Calculated properties

KPdRhF6 (P4mm, No. 99) was studied in DFT-HSE06, where its crystal density equals 4.23 g/cm^3.
CsRhSn2S6 (P-31m, No. 162) was studied in DFT-PBE, where its crystal density equals 3.60 g/cm^3, its decomposition energy (negative if stable) equals -107 meV/atom and its cohesion energy equals 3.81 eV per atom.
La(CN2)F (P21/m) was studied in DFT-r2SCAN, where its crystal density equals 4.88 g/cm^3 and its cohesion energy equals 6.29 eV per atom.
RbSiB (C2/m, No. 12) was studied in DFT-PBEsol, where its crystal density equals 3.08 g/cm^3 and its total density of states (TDOS) at E_F equals 0.33 per eV per atom.
Within DFT-r2SCAN, LuCuS2 (P3m1, No. 156) is found to have a crystal density of 6.48 g/cm^3, a decomposition energy (negative if stable) of -19 meV/atom and a cohesion energy of 5.09 eV per atom.
NiBe2Al (Fm-3m) was studied in DFT-PBE, where its crystal density equals 4.28 g/cm^3, its decomposition energy (negative if stable) equals 164 meV/atom, its cohesion energy equals 4.13 eV per atom and its total density of states (TDOS) at E_F equals 0.24 per eV per atom.
Within DFT-r2SCAN, Na5InS4 (P2_1, No. 4) is found to have a crystal density of 2.49 g/cm^3, a decomposition energy (negative if stable) of 35 meV/atom and a cohesion energy of 3.15 eV per atom.
Within DFT-PBE, Cr3NiAs4 (Pmma) is found to have a crystal density of 6.80 g/cm^3, a decomposition energy (negative if stable) of 41 meV/atom, a cohesion energy of 3.81 eV per atom and a total density of states (TDOS) at E_F of 0.47 per eV per atom.
Cs3Ba6Ge2Cl7 (P-31m, No. 162) was studied in r2SCAN+rVV10, where its crystal density equals 3.95 g/cm^3, its decomposition energy (negative if stable) equals 39 meV/atom and its cohesion energy equals 3.81 eV per atom.
KNaMgTe2 (Pbcm) was studied in DFT-PBE, where its crystal density equals 3.21 g/cm^3, its decomposition energy (negative if stable) equals 6 meV/atom and its cohesion energy equals 2.64 eV per atom.
ThCuAl (P6_3mc, No. 186) was studied in DFT-r2SCAN, where its crystal density equals 8.29 g/cm^3, its decomposition energy (negative if stable) equals 54 meV/atom, its cohesion energy equals 4.79 eV per atom and its total density of states (TDOS) at E_F equals 0.36 per eV per atom.
Within r2SCAN+rVV10, B3O4F (Cmc2_1, No. 36) (spin-unpolarized) is found to have a crystal density of 2.05 g/cm^3 and a cohesion energy of 6.52 eV per atom.
Tl4ZrO4 (C2/m, No. 12) was studied in r2SCAN+rVV10, where its crystal density equals 9.34 g/cm^3, its decomposition energy (negative if stable) equals 21 meV/atom and its cohesion energy equals 4.68 eV per atom.
Ti2RePd (P4/mmm) was studied in DFT-PBE, where its crystal density equals 10.39 g/cm^3, its cohesion energy equals 6.08 eV per atom and its total density of states (TDOS) at E_F equals 0.81 per eV per atom.
Within r2SCAN+rVV10, NbSeBr2 (C2/m) is found to have a crystal density of 4.95 g/cm^3, a decomposition energy (negative if stable) of 36 meV/atom and a cohesion energy of 4.12 eV per atom.
Y2Ni3 (Cmce) was studied in DFT-r2SCAN, where its crystal density equals 6.79 g/cm^3, its decomposition energy (negative if stable) equals 13 meV/atom, its cohesion energy equals 4.80 eV per atom and its total density of states (TDOS) at E_F equals 0.64 per eV per atom.